First-principles data

r²SCAN gives IrSrRa2O6 [Fm-3m, #225] an energy separation to the next valence band of the same spin of 0.00 eV.

r2SCAN+rVV10 predicts that MnMgTe4 [P2_1/c, #14] has an energy separation to the next valence band of the same spin of 0.65 eV.

r2SCAN+U+rVV10 gives RbVCl3 [P63/mmc] an energy separation to the next valence band of the same spin of 0.00 eV.

r2SCAN+rVV10 predicts that C10H12Cu2N10O2 [P2_1/c, #14] has an energy separation to the next valence band of the same spin of 0.00 eV.

r2SCAN+U+rVV10 predicts that TlMnCl4 [Cccm] has an energy separation to the next valence band of the same spin of 0.00 eV.

r2SCAN+U+rVV10 predicts that Co2LiCs3Br8 [P-3m1, #164] has an energy separation to the next valence band of the same spin of 0.01 eV.

r²SCAN predicts that TiNpCaO6 [P-31c, #163] has an energy separation to the next valence band of the same spin of 0.00 eV and a splitting between the highest spin-up and highest spin-down valence states of 0.70 eV.

r2SCAN+rVV10 gives AgO2F [Cmcm, #63] an energy separation to the next valence band of the same spin of 0.00 eV.